Calculated properties

When orthorhombic As2Ga4O9 in Pbam is calculated with r2SCAN, the net magnetic moment μ is 0.00 μ_B/atom. We ran RPBE on the (001) surface of Nb18O19 in P4/mmm and found that its E_ads(N) from RPBE is -1.96 eV. We ran r2SCAN on tetragonal Ba2NaOs6Sc2Si6 in I4/mmm and found that its ΔHf is -0.56 eV per atom. When O_i in orthorhombic Ba2CaFe4LaO10 in Pmmm is calculated with r2SCAN+U, the binding energy of an extra oxygen atom to the host lattice is 2.58 eV, the excess volume of the cell with one added O atom over the pristine cell is 9.5 Å^3 and the change in total magnetic moment of the cell on adding one O atom is 0.00 Bohr magnetons. When orthorhombic BeTe2Zn in Pmc21 is calculated with r2SCAN, the shear modulus is 32 GPa and the elastic modulus (E) is 80 GPa. When the (0001) surface of Zr5InBi3 in P63/mcm is calculated with r2SCAN, the electron work function is 3.51 eV. We ran r2SCAN on ScNi in Pm-3m and found that its shear modulus is 50 GPa and its elastic modulus (E) is 130 GPa. When the (10-11) surface of Mg2Ir3Si in P63/mmc is calculated with r2SCAN, the electron work function is 3.96 eV. When trigonal ClSbSe in P3m1 is calculated with r2SCAN, the ε_elec from r2SCAN is 8.08. When orthorhombic NaO4ScSi in Pnma is calculated with r2SCAN, the ΔHf is -3.18 eV per atom. We ran HSE06+D3 on triclinic Au4BiF48P7Sb4 in P1 and found that its calculated Eg (direct) is 5.16 eV, its calculated band gap in the presence of spin-orbit coupling is 5.05 eV, its density ρ is 4.11 g/cc and its ΔE vs. competing phases is 171 meV/atom. We ran r2SCAN on rhombohedral Co3MnSi4 in R3 and found that its density ρ is 6.62 g/cc, its ΔE vs. competing phases is 32 meV/atom, its E_coh is 4.93 eV per atom and its DOS at the Fermi level is 0.07 per eV per atom. We ran r2SCAN+rVV10 on triclinic ordered ZnBe4Se3.5S1.5 in P1 and found that its smallest principal effective mass of holes is 0.77 m_0, its largest principal effective mass of holes is 1.48 m_0, its depth of the highest opposite-spin valence state below the valence band maximum is 0.00 eV and its energy separation between the highest and second-highest valence bands at the VBM k-point is 0.02 eV. When MAB phase AlB2Mn2 in Cmmm is calculated with r2SCAN, the ΔHf is -0.40 eV per atom. When Co6Ir2Ga7Al2 in P-3m1 is calculated with PBEsol, the bulk modulus K is 192 GPa. When rhombohedral LaO2Rb in R-3m is calculated with r2SCAN, the density ρ is 5.38 g/cc, the ΔE vs. competing phases is -102 meV/atom and the E_coh is 5.42 eV per atom. When ZnSnP2 in P-4m2 is calculated with DD-RSH-CAM with spin-orbit coupling, the calculated band-gap energy is 1.32 eV. As measured, ZnSnP2 (I-42d) has a band gap of 1.66 eV (298 K, direct). We ran r2SCAN on orthorhombic Br4CaLiNa in Pnma and found that its net magnetic moment μ is 0.00 μ_B/atom. We ran HSE06 on monoclinic Cs2Hf9N12 in P21/c and found that its calculated band-gap energy is 0.00 eV. When Sc2CuSi2 in P4/mbm is calculated with r2SCAN, the net magnetic moment μ is 0.00 μ_B/atom. When the (101) surface of Ag15Cd8ZnAlGe7Se32 in P1 is calculated with r2SCAN, the E_surf is 0.33 J/m^2. We ran r2SCAN+rVV10 on monoclinic Bi3CsSnTi6 in C2/m (spin-unpolarized) and found that its ΔHf is -0.37 eV per atom. We ran r2SCAN+rVV10 on monoclinic Bi2C2K2Na2O13Si2 in C2 and found that its density ρ is 4.46 g/cc, its ΔE vs. competing phases is 32 meV/atom and its E_coh is 5.19 eV per atom. When orthorhombic GeS in Pnma is calculated with r2SCAN+rVV10, the calculated band-gap energy is 1.29 eV. Experiment gives it a band gap of 1.77 eV (298 K).